When rhombohedral Cr<sub>2</sub>S<sub>3</sub> is calculated with r²SCAN, the effective hole mass parallel to the ab plane is 1.2 m_e and the c-axis hole effective mass is 1.1 m_e. We ran r²SCAN on NiBiTe [Pmn2<sub>1</sub>] and found that its enthalpy of formation is -0.2 eV/atom. When ThFePN [P4/nmm] is calculated with r²SCAN, the theoretical band gap is 0.0 eV. We ran r²SCAN on Ga<sub>2</sub>La<sub>3</sub>Si<sub>4</sub> [C2/m] and found that its average volume per atom is 22 A^3/atom. When C<sub>12</sub>H<sub>16</sub>Cl<sub>2</sub>N<sub>4</sub>O<sub>5</sub> [P-1] is calculated with HSE, the theoretical band gap is 3.6 eV. When AlZrMn<sub>2</sub> [Fm-3m] is calculated with r²SCAN, the Re ε<sub>r</sub> at 633 nm wavelength is -6.2 and the imaginary part of the dielectric function at 633 nm is 12. We ran r2SCAN+rVV10 on Fr2TlAuCl6 [Fm-3m] and found that its σ<sub>abs</sub>/V for a small spherical nanoparticle in water at λ = 400–700 nm is 20 μm²/μm³ and its σ<sub>abs</sub>/V for a small spherical nanoparticle in water at λ = 700–1350 nm is 17 μm²/μm³. We ran r²SCAN on CuHoSb<sub>2</sub> [P4/nmm] and found that its imaginary dielectric function ε<sub>2</sub> (interband only) at 3 eV is 20 and its imaginary dielectric function ε<sub>2</sub> (interband only) at 5 eV is 8.7.